Calculated properties

diamond cubic Si (space group Fd-3m), Cu on Si's site, net spin 0 μB at charge -1 and 1 μB at charge -2 by DD-r²SCAN (remark: the spin is unsure; such barriers missed their lab check, and real ones can be far lower) → height of the crossing point above the initial-state minimum in the configuration coordinate diagram, electron capture at q = -1 0.04 eV, E_b (Marcus), electron capture, q = -1 0.04 eV, Marcus barrier height for hole trapping at the defect with charge -2 1.71 eV
gaseous BiMe2(NHMe) by PBE0-D3(BJ) → dipole moment 1.02 D, HOMO energy, E_HOMO -6.22 eV, calculated HOMO-LUMO energy gap 5.83 eV, ZPE 328.4 kJ mol⁻¹, standard molar entropy at 298 K 408 J/(mol K), strongest infrared absorption peak, harmonic wavenumber 2979 cm-1
clean Ru(0001), Cl atom (bonded to Si, and to Ru of the surface) of intact adsorbed SiMe3Cl, coverage 0.99 per nm² by PBEsol ΔSCF on r²SCAN+rVV10 geometries (remark: its lab check passed, but had no case like this; at best metastable, as a reacted form is lower) → Cl 2p3/2 core-electron binding energy (CEBE) from E_F on a scale anchored to one measured line 199.65 eV
gas-phase dissociative ionization e⁻ + SiMe3(SMe) → SiMe3 + SMe⁺ + 2 e⁻ by B2GP-PLYP-D3(BJ)//ωB97X-D3(BJ) (remark: not checked against measurements) → thermochemical onset at 0 K 12.94 eV
(010) surface of fluorinated β-Ga₂O₃, 11.6 F atoms/nm², top Ga atom (originally bonded to 3 F and 2 O) carrying 3 hfac (the surface has 3 F fewer), 1.37 nm² cell by r²SCAN+rVV10 (remark: a state may be metastable; crowded by its periodic images; the surface is metastable, as it has a lower form) → net Bader charge on the Ga atom 2.03 e, total Bader charge on the ligands -2.00 e, displacement of the Ga atom away from the surface 1.59 Å, minimum bond length of the Ga atom to the surface 1.79 Å, number of bonds anchoring the gallium atom to the surface that remain 1
step in which adsorbed Co(CO)₃(NO) and adsorbed O react to give adsorbed Co(CO)₂(NO) and adsorbed CO₂ on Co(0001) by harmonic transition-state theory on optB88-vdW//rev-vdW-DF2 (remark: the same calculation in rev-vdW-DF2 missed its lab check on barriers; a ligand is bound by another atom than usual; only an estimate, as no saddle converged) → 200 °C forward rate constant per site at unit coverages, log10(k/s⁻¹) -2.7, 300 °C forward rate constant per site at unit coverages, log10(k/s⁻¹) 0.3, 400 °C forward rate constant per site at unit coverages, log10(k/s⁻¹) 2.3
In-Ga-O in the amorphous phase (In:Ga at. ratio 3:1), O atom (bonded to 1 In and 2 Ga; 3.15 Å from the defect) at an O vacancy (charge 0; the missing O was bonded to 4 In; nearest metals In at 1.8 Å, In at 2.2 Å, In at 2.3 Å, In at 2.4 Å and Ga at 3.6 Å) by LAK on r²SCAN geometries (remark: such values missed their lab check; a learned potential made the glass) → ¹⁷O C_Q 5.49 MHz
alpha-cristobalite SiO₂ (101) surface, single silanol coverage 4.9 /nm², reaction O-InMe2* + H2O → O-InMe(OH)* + CH4 (co-reactant's ligand exchange; following O-H* + InMe3 → O-InMe2* + CH4; the grafted In is bonded to one O and one OH of the surface), 1.63 nm² cell by transition-state theory on HSE06-D3(BJ)//r²SCAN+rVV10 (remark: r2SCAN+rVV10 missed its lab check on barriers) → log10 of the surface reaction rate constant in s⁻¹, starting from the adsorbed state, at 300 °C 3.2, log10 of the surface reaction rate constant in s⁻¹, starting from the adsorbed state, at 400 °C 4.8
gas-phase reaction BiPh3 + NH3 → BiPh2(NH2) + C6H6 by transition-state theory on ωB97M-V//PBE0-D3(BJ) (remark: not checked against measurements; the barrier from the reactants' complex may be much higher) → log10(k′/s⁻¹), with k′ the pseudo-first-order rate constant at 100 Pa co-reactant and 200 °C -15.6, log10(k′/s⁻¹), with k′ the pseudo-first-order rate constant at 100 Pa co-reactant and 300 °C -12.4, log10(k′/s⁻¹), with k′ the pseudo-first-order rate constant at 100 Pa co-reactant and 400 °C -10.1
H-transfer step from adsorbed CH₃NHCH₂CH₂ to the Ni(111) surface, CH₃NHCH₂CH₂* → CH₃NHCH₂CH* + H* by rev-vdW-DF2 (remark: not checked against measurements) → reaction energy E_rxn, non-interacting separate adsorbates -0.17 eV
amorphous InGaZnO4 of low density (4.75 g/cm³), Ga atom (bonded to 4 O; 3.73 Å from the defect) at interstitial H (charge +1; as a hydroxyl; nearest metals Zn at 2.6 Å, In at 2.6 Å, In at 2.7 Å, Ga at 3.3 Å and Ga at 3.6 Å) by DFT-r2SCAN (remark: such values missed their lab check; a learned potential made the glass; includes a lasting rearrangement of the glass; the sign means little, as η is near 1) → ⁷¹Ga quadrupole coupling constant (C_Q) 6.5 MHz, asymmetry parameter η of the electric field gradient tensor 0.95
W-site Sb in free-standing 2H-WS₂ single layer by r²SCAN+rVV10 + spin-orbit coupling (remark: such values missed their lab check) → (-/2-) double acceptor level above the valence band 2.29 eV, (-/2-) double acceptor level below the conduction band -0.58 eV, position of the -1/-2 defect transition level relative to E_vac -3.43 eV
O interstitial in amorphous In-Ga-Zn-O (In:Ga:Zn = 10:1:1), charge -2, as an oxide ion, with O bonded to In at 2.06 Å, In at 2.22 Å, In at 2.33 Å by DFT-r2SCAN (remark: a learned potential made the glass) → highest harmonic wavenumber of the defect with the host atoms frozen 542 cm-1, net Bader charge of that oxygen atom -1.30 e
NbCoSi (space group Pnma), r2SCAN structure, axes b < a < c by r²SCAN + Boltzmann transport with a constant mean free path (remark: this method missed its lab check; the mean Hall coefficient's sign depends on the scattering that is assumed; the bands' parts of the mean Hall coefficient nearly cancel, so unequal scattering could change even its sign) → ordinary Hall effect (OHE) coefficient in a weak a-axis magnetic field at 295 K (negative for electrons) -7.49 ×10⁻¹⁰ m³/C, ordinary Hall coefficient for B ∥ b and ω_cτ ≪ 1 at 295 K (R_H < 0 for electrons) 9.22 ×10⁻¹⁰ m³/C, R_H (ordinary, B → 0, B ∥ c, T = 295 K, negative if electron-like) 11.2 ×10⁻¹⁰ m³/C, directionally averaged low-field Hall coefficient R_0 at T = 295 K 4.30 ×10⁻¹⁰ m³/C
the reaction Mo((CH3)3CN)2Cl2* → Mo((CH3)3CN)2Cl* + Cl* on Mo(110) by harmonic transition-state theory on rev-vdW-DF2 (remark: this method missed its lab check on barriers; it probably has a faster way to split; an earlier saddle may be higher) → lg(k_fwd/s⁻¹) at 200 °C 11.2, lg(k_fwd/s⁻¹) at 300 °C 11.3, lg(k_fwd/s⁻¹) at 400 °C 11.4, log10 k_b (s⁻¹ per site, unit coverages) at 300 °C 9.7, log₁₀ of the surface reaction probability per collision from the gas phase at 300 °C 0.0
clean TiN(100), O atom (in C8H10O2Ru; bonded to C, and to Ti of the surface; O-C 1.20 Å, O-surface Ti 2.22 Å) of the adsorbed product of the step Ru(dmbd)(CO)3 → Ru(dmbd)(CO)2* + CO* (dmbd = 2,3-dimethylbutadiene), coverage 0.86 per nm² by r²SCAN ΔSCF on r²SCAN+rVV10 geometries (remark: not checked against measurements; the product may have lower forms) → O 1s core-electron binding energy shift (ΔCEBE) relative to O attached to C in an isolated Ru(dmbd)(CO)₃ molecule, after adding the adsorbate-free slab's work function -4.09 eV, initial-state part of the O 1s shift (relative to O bonded to C in gaseous Ru(dmbd)(CO)3, after adding the adsorbate-free surface's work function) -1.82 eV, final-state (screening) part of the O 1s shift (relative to O bonded to C in gaseous Ru(dmbd)(CO)3, after adding the adsorbate-free surface's work function) -2.27 eV
Co on Hf's site in free-standing monolayer 1T-HfS2 by DFT-HSE06 (remark: a hybrid suits the metal reservoir poorly; not checked against measurements) → formation energy when neutral (from hcp Co and hcp Hf) 5.59 eV
short-circuited TiN(111)/Pca2_1-ZrO₂(001)/TiN(111) heterostructure with each electrode terminated by its Ti plane, 8 cation planes thick, rock-salt TiN strained to fit the film, abrupt single-domain model, polarization counted from cubic fluorite by PBEsol with a finer k-mesh on r²SCAN+rVV10 geometries (remark: the same calculation in r2SCAN+rVV10 missed its lab check; a band edge is near the Fermi level in r2SCAN+rVV10, so carriers may spill into the film; includes any change in the interface's bonding) → change in electron Schottky barrier height on polarization reversal (P away from minus toward the electrode) 0.49 eV
Si–O bond cleavage in SiF₃-OSi(NH₂)₃ (silicon oxynitride cluster model) by H2O in aqueous solution, 3 further explicit waters, in pure water, associative path by LC-ωPBE-D3(BJ)/SMD//B3LYP-D4 (remark: this method missed its lab check) → G(reactant complex) − G(separated reactants) at 25 °C 20.2 kJ mol⁻¹, Gibbs free energy of the first transition state (Si-O bond formation) relative to the separated reactants at 25 °C 22.7 kJ mol⁻¹, free-energy difference at 25 °C (first intermediate, an adduct, minus separated reactants) 4.1 kJ mol⁻¹, Gibbs free energy change from the isolated reactants to the second transition state (involving 2 H transfers) at 25 °C 6.8 kJ mol⁻¹, free energy of intermediate 2 (an adduct) with respect to the isolated reactants at 25 °C -34.6 kJ mol⁻¹, Gibbs free energy of TS3 (H transfer) relative to the separated reactants at 25 °C 20.6 kJ mol⁻¹
PPd₅Tl (space group P4/mmm), r2SCAN structure by r²SCAN + spin-orbit coupling → (ρ₀λ)_a, constant mean free path 40.8 ×10⁻¹⁶ Ω m², resistivity–mean free path product for transport along c, constant-λ approximation 23.3 ×10⁻¹⁶ Ω m², resistivity-mean free path product ρλ in the constant-λ approximation (from the orientationally averaged conductivity) 32.6 ×10⁻¹⁶ Ω m²
rutile germanium dioxide, nitrogen substituting for oxygen (N_O), charge 0, spin 1/2, about C2v symmetry, nucleus: O with 3 Ge at 1.86 to 1.91 Å, 2.89 Å from the atom with the most spin, mean of 2 alike by DD-PBE0 on HSE06 geometries → isotropic part of the ¹⁷O hyperfine tensor 2.62 MHz, anisotropic ¹⁷O hyperfine coupling constant b (A∥ = a + 2b) 0.25 MHz, ¹⁷O quadrupole coupling constant 7.84 MHz, Voronoi atomic spin population ρ -0.004 electrons
the gas-phase dissociation SiF3(NEt2) → SiF3 + NEt2 by B2GP-PLYP-D3(BJ)//ωB97X-D3(BJ) (remark: not checked against measurements) → ΔE_diss(0 K) 4.50 eV
the reaction 5 Ni(acac)2(g) + 13 Al(C2H5)3(g) → Ni5Al3(s) + 10 Al(C2H5)2(acac)(g) + 19 C2H4(g) + 19/2 H2(g), acac: acetylacetonate by CCSD(T) with measured sublimation enthalpies and rev-vdW-DF2's formation energy of the solid → reaction enthalpy at 298 K -12.79 eV
amorphous Al2O3 with 7.2 OH per nm², Mo(CO)6 adsorbed on a full inhibitor layer of butylphosphonic acid (bound by BuPO3H2 + OH* → PC4H10O3* + H2O; 5.4 per nm²), less one molecule per cell,, 1.11 nm² cell by r²SCAN+rVV10 (remark: not checked against measurements; one patch of a glass that a learned potential made; the reference layer relaxed to a lower form; the slab has a lower form) → molecular adsorption energy (negative if bound) -0.62 eV
SnF4(001), ligand transfer F* + SiCl2(CH3)2 → Cl* + SiFCl(CH3)2, which hands Cl to a top Sn atom (originally bonded to 6 F), 1.65 nm² cell by HSE06-D3(BJ)//r²SCAN+rVV10 (remark: r2SCAN+rVV10 missed its lab check on barriers; a higher saddle may lie on the way) → E(TS) − E(adsorbed state) 0.65 eV, relative energy of the transition state, with the separated reactants as zero 0.45 eV, reverse barrier from the adsorbed products 1.70 eV, largest cumulative energy rise from any state to a later one on the reaction and desorption pathway 0.65 eV
Ir(cyclo[C(CHCH3)CHCHCHCH])(CO)2 adsorbed on Ir(111) by optB88-vdW//rev-vdW-DF2 (remark: the same calculation in rev-vdW-DF2 missed its lab check) → formation energy ΔE_f with respect to solid iridium and gaseous CH₄, H₂O and H₂ 7.56 eV
amorphous InGaZnO_x (In/Ga/Zn molar ratio 3/1/2), Zn atom (bonded to 3 O; to 4 O without the defect; 2.37 Å from the defect) at an O vacancy (charge 0; the missing O was bonded to 1 In, 1 Ga and 2 Zn; nearest metals Ga at 1.8 Å, Zn at 1.9 Å, Zn at 2.4 Å, In at 2.5 Å and In at 3.4 Å) by LAK on r²SCAN geometries (remark: such values missed their lab check; a learned potential made the glass) → ⁶⁷Zn quadrupolar coupling constant C_Q 51.0 MHz
Cu_3 on monolayer h-BN, lowest form found, unreacted with the surface by r²SCAN+rVV10 (remark: this method missed its lab check) → per-atom dissociation energy of the supported cluster into isolated adatoms 1.17 eV, reaction energy for cluster(N) → cluster(N−1) + isolated adatom, all adsorbed 1.36 eV, excess energy per atom relative to the bulk metal 2.39 eV, binding energy per atom relative to free atoms (positive = bound) 1.75 eV
neon–tantalum neutral-atom pair in isolation, lowest electronic state found, relative to the separate atoms by scalar-relativistic MP2 (remark: not checked against measurements; lacks spin-orbit coupling, which matters here) → energy relative to the separated atoms at R = 2.4 Å 0.393 eV, energy relative to the separated atoms at R = 2.6 Å 0.251 eV, energy relative to the separated atoms at R = 2.8 Å 0.156 eV, energy relative to the separated atoms at R = 3 Å 0.092 eV
clean, fully strained Si₀.₅Ge₀.₅(001)-2×1, lattice-matched in plane to Si (strain −2.0%), reaction Si2H6(g) → Si2H5* + H* (dissociative adsorption) at the two atoms of one dimer (bare Si and bare Si), 2.36 nm² cell by transition-state theory on r²SCAN+rVV10 (remark: this method missed its lab check on barriers; one random arrangement of the alloy) → log rate (base 10, s⁻¹ per free site) with the gas at 1 Torr as the initial state, at 400 °C 4.0, log rate (base 10, s⁻¹ per free site) with the gas at 1 Torr as the initial state, at 600 °C 3.3, log rate (base 10, s⁻¹ per free site) with the gas at 1 Torr as the initial state, at 800 °C 3.0, log rate (base 10, s⁻¹ per free site) with the gas at 1 Torr as the initial state, at 1000 °C 2.8, log10 of the surface reaction rate constant in s⁻¹, starting from the adsorbed state, at 400 °C 10.8, log10 of the surface reaction rate constant in s⁻¹, starting from the adsorbed state, at 600 °C 11.0
amorphous InGaZnO_x (In/Ga/Zn molar ratio 4/2/3), O atom (bonded to 2 In and 2 Zn; 3.65 Å from the defect) at an O vacancy holding two H (charge +2; as one H on metal and a hydroxyl; the missing O was bonded to 2 In and 2 Ga; nearest metals Ga at 1.8 Å, Ga at 2.2 Å, In at 2.4 Å, In at 2.5 Å and Zn at 3.5 Å) by DFT-r2SCAN (remark: such values missed their lab check; a learned potential made the glass) → ¹⁷O C_Q -1.91 MHz, asymmetry parameter η of the electric field gradient tensor 0.41
atomic O adsorbed on hydroxylated wurtzite ZnO(10-10), with 3.0 terminal OH, 3.0 bridging OH and 3.0 H2O per nm², coverage 0.75 per nm² by r²SCAN+rVV10 (remark: not checked against measurements; at best metastable, as a reacted form is lower in r2SCAN+rVV10; a bond of the surface opens) → adsorption energy, negative when adsorption is favourable -1.80 eV, E(adsorbate/surface) − E(surface) − ½E(O₂) 1.04 eV